EAM (force field) predicts that the (110) face of MoW2 (No. 67) (3.8 Å thick) has a γ_surf of 2.88 J m-2.
r2SCAN+rVV10 gives the (001) surface of Nb3Mo4 (C2/m) (21.3 Å film) (remark: doubtful: it includes the strain energy of another functional's geometry) a γ_surf of 3.39 J m-2.
GGA-PBE predicts that the (110) face of NiMo (No. 123) (11.1 Å thick) (remark: doubtful: it includes the strain energy of another functional's geometry) has a γ_surf of 2.47 J m-2.
PET-MAD-S 1.6 (machine-learned potential) predicts that the (11-20) face of HfSiC2 (No. 160) (6.6 Å thick) has a γ_surf of 1.69 J m-2.
revPBE predicts that the (001) surface of CoPtGeSi (P21) (11.0 Å film) (remark: doubtful: it includes the strain energy of another functional's geometry) has a γ_surf of 0.77 J m-2.
GGA-PBE predicts that the (110) face of Mg2SO (No. 123) (19.4 Å thick) has a γ_surf of -0.22 J m-2.
PET-OMAD-S (machine-learned potential) gives the (010) face of PdTiSi2 (No. 26) (4.8 Å thick) a γ_surf of 1.46 J m-2.
PET-OMat-S (machine-learned potential) predicts that the (11-20) face of RuW (No. 166) (6.9 Å thick) has a γ_surf of 2.68 J m-2.
GGA-PBEsol gives the (11-20) face of Ta2CAl (No. 166) (6.2 Å thick) a γ_surf of 2.78 J m-2.
GGA-PBEsol gives the (110) face of ZnReHf2 (No. 225) (6.9 Å thick) a γ_surf of 2.10 J m-2.
r²SCAN gives the (100) face of FeB-type TiSi (16.3 Å thick) (remark: doubtful: it includes the strain energy of another functional's geometry) a γ_surf of 2.44 J m-2.
GGA-PBEsol gives the (010) face of ZrHfO4 (No. 59) (5.4 Å thick) (remark: doubtful: it includes the strain energy of another functional's geometry) a γ_surf of 1.87 J m-2.
GGA-PBEsol predicts that the (100) face of beta-GaInO3 (6.4 Å thick) has a γ_surf of 0.48 J m-2.
GGA-PBE predicts that the (11-20) face of Al2In2AuCo (No. 166) (6.3 Å thick) has a γ_surf of 0.97 J m-2.
GGA-PBEsol gives the (001) face of FeSb2 (No. 58) (8.3 Å thick) (remark: doubtful: it includes the strain energy of another functional's geometry) a γ_surf of 1.17 J m-2.
GGA-PBEsol predicts that the (010) surface of Ta3CN2 (Amm2) (18.3 Å film) has a γ_surf of 3.48 J m-2.